Relaxed structures from a DFT study of SiHCl2 adsorbed on Si-terminated NiSi2(111) precovered with 1.7 PF3 per nm²

They can include metastable forms and reference structures, such as a clean host or a free molecule. Learned potentials proposed many of the starting structures, and made any amorphous part.

A slab (Cl2F6HNi36P2Si73), relaxed in rev-vdW-DF2 with the first 54 atoms held:
120
Lattice="11.5344 0 0 -5.7672 9.9891 0 0 0 27.5" pbc="T T F"
Si 0 2.22 6
Si 3.845 2.22 6
Si 7.69 2.22 6
Si -1.922 5.55 6
Si 1.922 5.55 6
Si 5.767 5.55 6
Si -3.845 8.879 6
Si 0 8.879 6
Si 3.845 8.879 6
Ni 1.922 1.11 6.785
Ni 5.767 1.11 6.785
Ni 9.612 1.11 6.785
Ni 0 4.44 6.785
Ni 3.845 4.44 6.785
Ni 7.69 4.44 6.785
Ni -1.922 7.769 6.785
Ni 1.922 7.769 6.785
Ni 5.767 7.769 6.785
Si 0 0 7.57
Si 3.845 0 7.57
Si 7.69 0 7.57
Si -1.922 3.33 7.57
Si 1.922 3.33 7.57
Si 5.767 3.33 7.57
Si -3.845 6.659 7.57
Si 0 6.659 7.57
Si 3.845 6.659 7.57
Si 1.922 1.11 9.139
Si 5.767 1.11 9.139
Si 9.612 1.11 9.139
Si 0 4.44 9.139
Si 3.845 4.44 9.139
Si 7.69 4.44 9.139
Si -1.922 7.769 9.139
Si 1.922 7.769 9.139
Si 5.767 7.769 9.139
Ni 0 0 9.924
Ni 3.845 0 9.924
Ni 7.69 0 9.924
Ni -1.922 3.33 9.924
Ni 1.922 3.33 9.924
Ni 5.767 3.33 9.924
Ni -3.845 6.659 9.924
Ni 0 6.659 9.924
Ni 3.845 6.659 9.924
Si 0 2.22 10.709
Si 3.845 2.22 10.709
Si 7.69 2.22 10.709
Si -1.922 5.55 10.709
Si 1.922 5.55 10.709
Si 5.767 5.55 10.709
Si -3.845 8.879 10.709
Si 0 8.879 10.709
Si 3.845 8.879 10.709
Si -1.891 3.309 12.276
Si 1.959 3.308 12.275
Si 5.799 3.31 12.283
Si -3.813 6.638 12.276
Si 0.033 6.64 12.269
Si 3.881 6.638 12.275
Si -5.734 9.971 12.283
Si -1.889 9.972 12.275
Si 1.956 9.972 12.275
Ni -1.885 5.529 13.048
Ni 1.957 5.529 13.048
Ni 0.035 8.857 13.048
Ni 0.037 2.208 13.057
Ni 3.878 2.197 13.069
Ni 7.727 2.198 13.068
Ni 5.803 5.53 13.067
Ni -3.802 8.855 13.057
Ni 3.873 8.854 13.054
Si 5.805 1.085 13.845
Si 3.881 4.418 13.844
Si 7.73 4.419 13.844
Si 1.956 1.085 13.862
Si 9.654 1.085 13.857
Si 0.038 4.426 13.857
Si -1.878 7.743 13.857
Si 1.954 7.743 13.854
Si 5.805 7.752 13.857
Si 0.055 2.23 15.443
Si -1.894 5.503 15.431
Si 2.003 5.502 15.431
Si -3.753 8.826 15.444
Si 3.864 8.828 15.439
Si 0.054 8.879 15.431
Si 3.886 2.179 15.471
Si 7.758 2.18 15.471
Si 5.823 5.533 15.47
Ni 5.821 1.072 16.135
Ni 3.894 4.41 16.135
Ni 7.752 4.412 16.133
Ni 1.964 1.07 16.167
Ni 9.679 1.071 16.157
Ni 0.056 4.425 16.165
Ni -1.853 7.729 16.167
Ni 1.963 7.729 16.162
Ni 5.822 7.751 16.157
Si 0.055 6.628 16.825
Si -5.714 9.956 16.82
Si -1.873 3.3 16.942
Si 1.98 3.302 16.943
Si 5.828 3.301 16.881
Si -3.792 6.622 16.942
Si 3.899 6.625 16.936
Si -1.863 9.959 16.943
Si 1.973 9.959 16.937
Si 5.763 3.267 19.219
P 0.053 6.63 19.218
P 5.748 9.914 19.181
H 4.563 2.574 19.774
F -0.045 1.297 19.943
F -1.149 5.933 19.944
F 1.256 5.936 19.949
F 0.051 8.018 19.949
F -4.61 9.204 19.939
F 4.521 9.204 19.852
Cl 7.436 2.298 19.991
Cl 5.76 5.2 19.989

A slab (Cl2F6HNi36P2Si73), relaxed in rev-vdW-DF2 with the first 54 atoms held:
120
Lattice="11.5344 0 0 -5.7672 9.9891 0 0 0 27.5" pbc="T T F"
Si 0 2.22 6
Si 3.845 2.22 6
Si 7.69 2.22 6
Si -1.922 5.55 6
Si 1.922 5.55 6
Si 5.767 5.55 6
Si -3.845 8.879 6
Si 0 8.879 6
Si 3.845 8.879 6
Ni 1.922 1.11 6.785
Ni 5.767 1.11 6.785
Ni 9.612 1.11 6.785
Ni 0 4.44 6.785
Ni 3.845 4.44 6.785
Ni 7.69 4.44 6.785
Ni -1.922 7.769 6.785
Ni 1.922 7.769 6.785
Ni 5.767 7.769 6.785
Si 0 0 7.57
Si 3.845 0 7.57
Si 7.69 0 7.57
Si -1.922 3.33 7.57
Si 1.922 3.33 7.57
Si 5.767 3.33 7.57
Si -3.845 6.659 7.57
Si 0 6.659 7.57
Si 3.845 6.659 7.57
Si 1.922 1.11 9.139
Si 5.767 1.11 9.139
Si 9.612 1.11 9.139
Si 0 4.44 9.139
Si 3.845 4.44 9.139
Si 7.69 4.44 9.139
Si -1.922 7.769 9.139
Si 1.922 7.769 9.139
Si 5.767 7.769 9.139
Ni 0 0 9.924
Ni 3.845 0 9.924
Ni 7.69 0 9.924
Ni -1.922 3.33 9.924
Ni 1.922 3.33 9.924
Ni 5.767 3.33 9.924
Ni -3.845 6.659 9.924
Ni 0 6.659 9.924
Ni 3.845 6.659 9.924
Si 0 2.22 10.709
Si 3.845 2.22 10.709
Si 7.69 2.22 10.709
Si -1.922 5.55 10.709
Si 1.922 5.55 10.709
Si 5.767 5.55 10.709
Si -3.845 8.879 10.709
Si 0 8.879 10.709
Si 3.845 8.879 10.709
Si -1.892 3.309 12.276
Si 1.957 3.308 12.273
Si 5.8 3.311 12.28
Si -3.814 6.639 12.277
Si 0.03 6.638 12.268
Si 3.88 6.639 12.275
Si -5.736 9.969 12.28
Si -1.89 9.972 12.273
Si 1.954 9.971 12.276
Ni 1.954 5.529 13.046
Ni 0.033 8.854 13.047
Ni 0.037 2.204 13.06
Ni 3.879 2.198 13.065
Ni 7.724 2.196 13.065
Ni -1.886 5.53 13.054
Ni 5.801 5.529 13.064
Ni -3.804 8.858 13.06
Ni 3.874 8.856 13.063
Si 5.803 1.082 13.836
Si 3.878 4.419 13.834
Si 7.727 4.417 13.843
Si 1.957 1.087 13.86
Si 9.652 1.087 13.852
Si 0.037 4.421 13.86
Si -1.883 7.744 13.863
Si 1.953 7.743 13.856
Si 5.805 7.751 13.853
Si 0.056 2.2 15.447
Si -1.892 5.505 15.441
Si 1.996 5.503 15.428
Si -3.779 8.843 15.449
Si 0.051 8.873 15.431
Si 3.893 2.184 15.463
Si 7.753 2.18 15.466
Si 5.821 5.529 15.466
Si 3.885 8.839 15.452
Ni 5.82 1.071 16.123
Ni 9.675 1.076 16.147
Ni 3.891 4.412 16.122
Ni 7.747 4.409 16.132
Ni 5.825 7.745 16.148
Ni 1.975 1.078 16.165
Ni 0.052 4.416 16.166
Ni -1.862 7.731 16.169
Ni 1.96 7.727 16.155
Si 0.053 6.627 16.846
Si -1.879 3.303 16.924
Si 1.98 3.312 16.916
Si 5.822 3.299 16.871
Si -3.794 6.618 16.927
Si 3.889 6.621 16.928
Si -5.71 9.96 16.868
Si -1.856 9.956 16.921
Si 1.962 9.954 16.929
Si 5.644 3.202 19.199
P -0.118 6.528 19.275
P 3.978 8.899 19.393
H 4.413 2.484 19.643
F -1.389 5.789 19.815
Cl 7.283 2.222 19.998
Cl 5.592 5.112 19.994
F 1.003 5.78 20.072
F -0.209 7.869 20.077
F 9.792 0.312 20.154
F 5.21 8.238 20.164
F 2.814 8.235 20.274

A slab (Cl2F6HNi36P2Si73), relaxed in rev-vdW-DF2 with the first 54 atoms held:
120
Lattice="11.5344 0 0 -5.7672 9.9891 0 0 0 27.5" pbc="T T F"
Si 0 2.22 6
Si 3.845 2.22 6
Si 7.69 2.22 6
Si -1.922 5.55 6
Si 1.922 5.55 6
Si 5.767 5.55 6
Si -3.845 8.879 6
Si 0 8.879 6
Si 3.845 8.879 6
Ni 1.922 1.11 6.785
Ni 5.767 1.11 6.785
Ni 9.612 1.11 6.785
Ni 0 4.44 6.785
Ni 3.845 4.44 6.785
Ni 7.69 4.44 6.785
Ni -1.922 7.769 6.785
Ni 1.922 7.769 6.785
Ni 5.767 7.769 6.785
Si 0 0 7.57
Si 3.845 0 7.57
Si 7.69 0 7.57
Si -1.922 3.33 7.57
Si 1.922 3.33 7.57
Si 5.767 3.33 7.57
Si -3.845 6.659 7.57
Si 0 6.659 7.57
Si 3.845 6.659 7.57
Si 1.922 1.11 9.139
Si 5.767 1.11 9.139
Si 9.612 1.11 9.139
Si 0 4.44 9.139
Si 3.845 4.44 9.139
Si 7.69 4.44 9.139
Si -1.922 7.769 9.139
Si 1.922 7.769 9.139
Si 5.767 7.769 9.139
Ni 0 0 9.924
Ni 3.845 0 9.924
Ni 7.69 0 9.924
Ni -1.922 3.33 9.924
Ni 1.922 3.33 9.924
Ni 5.767 3.33 9.924
Ni -3.845 6.659 9.924
Ni 0 6.659 9.924
Ni 3.845 6.659 9.924
Si 0 2.22 10.709
Si 3.845 2.22 10.709
Si 7.69 2.22 10.709
Si -1.922 5.55 10.709
Si 1.922 5.55 10.709
Si 5.767 5.55 10.709
Si -3.845 8.879 10.709
Si 0 8.879 10.709
Si 3.845 8.879 10.709
Si -1.889 3.31 12.278
Si 1.955 3.311 12.274
Si 5.802 3.309 12.274
Si -3.81 6.64 12.274
Si 0.031 6.64 12.274
Si 3.878 6.641 12.264
Si -5.733 9.971 12.274
Si -1.889 9.97 12.276
Si 1.955 9.972 12.274
Ni 0.036 2.199 13.067
Ni 3.881 2.204 13.06
Ni 7.726 2.2 13.07
Ni -1.887 5.528 13.07
Ni 1.964 5.534 13.056
Ni 5.797 5.533 13.055
Ni -3.812 8.856 13.062
Ni 0.038 8.857 13.06
Ni 3.88 8.853 13.054
Si 9.65 1.081 13.837
Si 0.045 4.42 13.836
Si 7.72 4.421 13.836
Si 1.966 1.086 13.853
Si 5.8 1.086 13.856
Si 3.883 4.419 13.856
Si 1.961 7.749 13.855
Si 5.803 7.747 13.854
Si -1.884 7.752 13.856
Si 3.903 2.193 15.445
Si 1.978 5.519 15.436
Si 5.82 5.519 15.434
Si -3.791 8.844 15.447
Si 0.058 8.846 15.447
Si 3.901 8.848 15.432
Si 0.07 2.184 15.458
Si 7.738 2.182 15.466
Si -1.869 5.527 15.465
Ni 9.672 1.065 16.125
Ni 0.066 4.413 16.124
Ni 7.73 4.415 16.125
Ni 1.99 1.074 16.16
Ni 5.816 1.073 16.165
Ni 3.899 4.412 16.166
Ni -1.868 7.746 16.166
Ni 1.981 7.739 16.161
Ni 5.82 7.737 16.161
Si -1.867 3.293 16.864
Si 1.968 3.304 16.899
Si 5.827 3.305 16.902
Si -3.796 6.617 16.904
Si 0.054 6.618 16.893
Si 3.9 6.63 16.868
Si -5.717 9.965 16.891
Si -1.866 9.958 16.886
Si 1.991 9.963 16.904
Si 9.559 3.386 19.202
H -2.197 4.761 19.732
F 2.259 5.946 19.834
F 4.04 8.953 19.846
Cl 8.018 2.191 19.898
Cl -0.199 2.683 20.029
F 5.767 7.321 20.169
F 1.092 8.022 20.176
P 5.591 8.907 20.217
P 0.81 6.456 20.267
F 1.004 6.304 21.841
F 5.428 9.053 21.794

A slab (Cl2F6HNi36P2Si73), relaxed in rev-vdW-DF2 with the first 54 atoms held:
120
Lattice="11.5344 0 0 -5.7672 9.9891 0 0 0 27.5" pbc="T T F"
Si 0 2.22 6
Si 3.845 2.22 6
Si 7.69 2.22 6
Si -1.922 5.55 6
Si 1.922 5.55 6
Si 5.767 5.55 6
Si -3.845 8.879 6
Si 0 8.879 6
Si 3.845 8.879 6
Ni 1.922 1.11 6.785
Ni 5.767 1.11 6.785
Ni 9.612 1.11 6.785
Ni 0 4.44 6.785
Ni 3.845 4.44 6.785
Ni 7.69 4.44 6.785
Ni -1.922 7.769 6.785
Ni 1.922 7.769 6.785
Ni 5.767 7.769 6.785
Si 0 0 7.57
Si 3.845 0 7.57
Si 7.69 0 7.57
Si -1.922 3.33 7.57
Si 1.922 3.33 7.57
Si 5.767 3.33 7.57
Si -3.845 6.659 7.57
Si 0 6.659 7.57
Si 3.845 6.659 7.57
Si 1.922 1.11 9.139
Si 5.767 1.11 9.139
Si 9.612 1.11 9.139
Si 0 4.44 9.139
Si 3.845 4.44 9.139
Si 7.69 4.44 9.139
Si -1.922 7.769 9.139
Si 1.922 7.769 9.139
Si 5.767 7.769 9.139
Ni 0 0 9.924
Ni 3.845 0 9.924
Ni 7.69 0 9.924
Ni -1.922 3.33 9.924
Ni 1.922 3.33 9.924
Ni 5.767 3.33 9.924
Ni -3.845 6.659 9.924
Ni 0 6.659 9.924
Ni 3.845 6.659 9.924
Si 0 2.22 10.709
Si 3.845 2.22 10.709
Si 7.69 2.22 10.709
Si -1.922 5.55 10.709
Si 1.922 5.55 10.709
Si 5.767 5.55 10.709
Si -3.845 8.879 10.709
Si 0 8.879 10.709
Si 3.845 8.879 10.709
Si -1.891 3.309 12.276
Si 1.958 3.308 12.275
Si 5.799 3.31 12.283
Si -3.813 6.638 12.276
Si 0.032 6.64 12.269
Si 3.881 6.638 12.275
Si -5.734 9.971 12.283
Si -1.889 9.972 12.275
Si 1.956 9.972 12.275
Ni -1.886 5.529 13.048
Ni 1.957 5.529 13.048
Ni 0.035 8.857 13.048
Ni 0.037 2.208 13.057
Ni 3.878 2.197 13.069
Ni 7.726 2.198 13.068
Ni 5.803 5.53 13.067
Ni -3.802 8.855 13.057
Ni 3.873 8.854 13.054
Si 5.805 1.085 13.845
Si 3.881 4.418 13.843
Si 7.729 4.419 13.844
Si 1.955 1.085 13.863
Si 9.654 1.085 13.857
Si 0.038 4.426 13.857
Si -1.878 7.743 13.857
Si 1.954 7.743 13.854
Si 5.804 7.752 13.857
Si 0.054 2.231 15.443
Si -1.894 5.502 15.431
Si 2.003 5.502 15.431
Si -3.754 8.826 15.444
Si 3.865 8.828 15.439
Si 0.054 8.878 15.431
Si 3.885 2.179 15.471
Si 7.757 2.18 15.471
Si 5.823 5.533 15.47
Ni 5.821 1.071 16.135
Ni 3.893 4.41 16.135
Ni 7.751 4.411 16.133
Ni 1.964 1.07 16.167
Ni 9.679 1.071 16.157
Ni 0.055 4.425 16.166
Ni -1.853 7.729 16.166
Ni 1.963 7.729 16.162
Ni 5.822 7.751 16.157
Si 0.055 6.628 16.825
Si -5.714 9.956 16.82
Si -1.874 3.301 16.943
Si 1.98 3.302 16.943
Si 5.827 3.301 16.881
Si -3.792 6.622 16.942
Si 3.899 6.625 16.936
Si -1.863 9.959 16.943
Si 1.973 9.959 16.937
Si 5.751 3.26 19.218
P 0.055 6.644 19.218
P 5.743 9.905 19.181
H 4.546 2.566 19.763
F 4.514 9.192 19.844
F 0.056 8.039 19.936
F -4.617 9.191 19.939
F -0.052 1.284 19.95
Cl 7.417 2.288 19.998
Cl 5.743 5.191 19.995
F -1.148 5.955 19.951
F 1.258 5.955 19.953
